Calculated properties

The reaction O-H* + Ru(EtCp)2 → O-Ru(EtCp)* + EtCpH (Ru(EtCp)2 = bis(ethylcyclopentadienyl)ruthenium) at a full inhibitor layer of 2,2,6,6-tetramethyl-3,5-heptanedione (enol) (bound by Hthd + OH* → C11H19O2* + H2O; 1.4 per nm²), less one molecule per cell, on a-SiO₂ with an OH site density of 4.1 sites/nm² (1.45 nm² surface unit cell, gas-phase pressure of 10 Pa) was studied in transition-state theory on optB88-vdW//r2SCAN+rVV10 (remark: not checked against measurements; one patch of a glass that a learned potential made; the slab has a lower form; with estimated vibrations), where its Arrhenius Ea of the reaction from the adsorbed state at 250 °C equals 1.42 eV, its log10[k(250 °C)/s⁻¹] for the adsorbed precursor state reacting equals -0.4, its log10(k_−1/s⁻¹) for the reverse step at 250 °C equals 4.2, its Ea for desorption of the gaseous product (Arrhenius, 250 °C) equals 2.16 eV, its common logarithm of k_des in s⁻¹ for the volatile product at 250 °C equals -5.3 and its log₁₀ of the forward reaction rate per surface site (s⁻¹) at 250 °C, back reaction ignored equals -2.4.